Computed values

| Crystal | Case | Functional | Remark | E_seg relative to the middle of the film (negative means favorable) [eV per Ta] |
|---|---|---|---|---|
| polar o-phase (Pca21) HfO2 (100) film with 6 layers of metal ions and vacuum on both sides | Ps ∥ c, clean 1×2 surface supercell, 1 Ta_Hf and 1 N_O per 51 Å² cell, placed in the surface cation layer | LDA on r2SCAN+rVV10 geometries | the same calculation in r2SCAN+rVV10 missed its lab check; the doped film is only metastable with the dopants in the middle | -0.761 |